First-principles data

(0001) face of alpha-quartz SiO2 bearing 9.7 geminal silanols per square nanometer, etch step (*O)2SiF2 + H2O(g) + H2O(g) → (*O)SiF2(OH) + *OH + H2O(g) (H2O breaking the Si-O back bond, with a second H2O as the proton's relay), A_cell = 1.44 nm² by RPBE//r2SCAN+rVV10 (remark: not checked against measurements) -> co-adsorption energy of the two reactant molecules (negative if bound) -0.55 eV, E_rxn (non-interacting products minus non-interacting reactants) 0.58 eV, reaction energy ΔE at the most favourable site found (isolated reactants to isolated products) 0.05 eV, ΔE (separated reactants → adsorbed products) 0.47 eV
one-OH-one-H-per-dimer Si(100)-(2×1) with all OH on the same side of the row, etch step (*Si)2(*SiH)Si(OH) + HF(g) + HF(g) → (*Si)2(*SiH)SiF + HF(g) + H2O(g) (HF replacing OH, with a second HF as the proton's relay), 1.18 nm² slab cell by r2SCAN+rVV10 (remark: not checked against measurements) -> co-adsorption energy of both molecules before reaction (negative if bound) -1.19 eV, energy of the separated products relative to the separated reactants -0.35 eV, ΔE_rxn (separated reactants → adsorbed products, before desorption) -1.25 eV, ΔE_des for both gaseous products 0.90 eV